First-principles data

WMoS4, nanosheet, lattice parameters set to WMoSe4 values | MACE-MPA-0 (machine-learned potential) | lowest zone-center optical phonon frequency (negative if imaginary): 123.0 cm-1
PbSiCSn (P3m1, #156) | PET-OMat-S (machine-learned potential) | lowest zone-center optical phonon frequency (negative if imaginary): -26.78 cm-1
Bi2SbTe3 (P-3m1, #164) | LDA | calculated band gap: 0.00 eV
Pt2Ag2AlAs (P4mm, #99) | PBEsol | crystallographic density Dx: 11.63 g/cm³ | mean distance to the closest neighbouring atom: 2.550 Å | lattice parameter a: 3.982 Å | unit-cell parameter c: 6.373 Å | mean Pt-site bond distance (CN = 4): 2.556 Å